Computed values

Calculations on rhombohedral BaYbO2 [R-3m] with LDA (remark: the magnetic order is undecided) yield a maximum local moment m_max of 0.21 μ_B, a magnetization of 0.03 T, a Fermi-level spin polarization magnitude of 83 % and an energy by which FM order is favored over the best competing order of 0.0 meV per magnetic atom.